First-principles data

the Bethe-Salpeter equation (on r2SCAN's bands) run on Cs4TlBr5 (R-3m), gap: HSE06 finished: binding energy of the lowest singlet exciton by the Bethe-Salpeter equation = 1.145 eV, height of the first bright exciton above the lowest singlet = 0.000 meV, total oscillator strength of the first bright exciton = 6.43 per nm³, best-polarised oscillator strength of the first bright exciton = 9.6 per nm³, height of the lowest singlet exciton above the lowest triplet = 315.5 meV
the Bethe-Salpeter equation (on r2SCAN's bands) run on tetragonal ThSiO₄ (I4₁/a) finished: binding energy of the lowest singlet exciton by the Bethe-Salpeter equation = 1.163 eV, height of the first bright exciton above the lowest singlet = 52 meV, separation of the lowest singlet from the first that isn't dark = 0.000 meV, total oscillator strength of the first bright exciton = 0.34 per nm³, best-polarised oscillator strength of the first bright exciton = 0.5 per nm³, height of the lowest singlet exciton above the lowest triplet = 39.1 meV
the Bethe-Salpeter equation (on r2SCAN's bands) run on tetragonal LiSiBO₄ (I4̄) finished: binding energy of the lowest singlet exciton by the Bethe-Salpeter equation = 1.273 eV, height of the first bright exciton above the lowest singlet = 0.000 meV, total oscillator strength of the first bright exciton = 1.33 per nm³, best-polarised oscillator strength of the first bright exciton = 2.0 per nm³, height of the lowest singlet exciton above the lowest triplet = 292.9 meV
the Bethe-Salpeter equation (on r2SCAN's bands) run on LiBF4 (Cc) finished: binding energy of the lowest singlet exciton by the Bethe-Salpeter equation = 2.544 eV, height of the first bright exciton above the lowest singlet = 840 meV, total oscillator strength of the first bright exciton = 1.86 per nm³, best-polarised oscillator strength of the first bright exciton = 5.6 per nm³, height of the lowest singlet exciton above the lowest triplet = 150.0 meV
the Bethe-Salpeter equation (on r2SCAN's bands) run on BaB2O3F2 (P31m) finished: binding energy of the lowest singlet exciton by the Bethe-Salpeter equation = 1.215 eV, height of the first bright exciton above the lowest singlet = 178 meV, total oscillator strength of the first bright exciton = 0.87 per nm³, height of the lowest singlet exciton above the lowest triplet = 16.4 meV
the Bethe-Salpeter equation (on r2SCAN's bands) run on trigonal Mg₃As₂Cl₁₂ (P3), gap: HSE06 finished: binding energy of the lowest singlet exciton by the Bethe-Salpeter equation = 1.714 eV, height of the first bright exciton above the lowest singlet = 240 meV, total oscillator strength of the first bright exciton = 0.77 per nm³, best-polarised oscillator strength of the first bright exciton = 1.2 per nm³, height of the lowest singlet exciton above the lowest triplet = 710.1 meV
the Bethe-Salpeter equation (on r2SCAN's bands) run on Na6O2Se (Fm-3m), gap: HSE06 finished: binding energy of the lowest singlet exciton by the Bethe-Salpeter equation = 0.307 eV, height of the first bright exciton above the lowest singlet = 0.000 meV, height of the lowest singlet exciton above the lowest triplet = 25.5 meV
the Bethe-Salpeter equation (on r2SCAN's bands) run on cubic AlBaLiF₆ (F4̄3m) finished: binding energy of the lowest singlet exciton by the Bethe-Salpeter equation = 1.741 eV, height of the first bright exciton above the lowest singlet = 432 meV, separation of the lowest singlet from the first that isn't dark = 432 meV, total oscillator strength of the first bright exciton = 20.82 per nm³, best-polarised oscillator strength of the first bright exciton = 20.8 per nm³, height of the lowest singlet exciton above the lowest triplet = 286.8 meV
the Bethe-Salpeter equation (on r2SCAN's bands) run on KLuP2S6 (Fdd2), gap: HSE06 finished: binding energy of the lowest singlet exciton by the Bethe-Salpeter equation = 1.109 eV, height of the first bright exciton above the lowest singlet = 272 meV, separation of the lowest singlet from the first that isn't dark = 0.000 meV, total oscillator strength of the first bright exciton = 0.14 per nm³, best-polarised oscillator strength of the first bright exciton = 0.4 per nm³, height of the lowest singlet exciton above the lowest triplet = 258.3 meV
the Bethe-Salpeter equation (on r2SCAN's bands) run on calcite CaCO₃, gap: HSE06 finished: binding energy of the lowest singlet exciton by the Bethe-Salpeter equation = 3.155 eV, height of the first bright exciton above the lowest singlet = 1556 meV, total oscillator strength of the first bright exciton = 0.87 per nm³, best-polarised oscillator strength of the first bright exciton = 1.3 per nm³, height of the lowest singlet exciton above the lowest triplet = 289.6 meV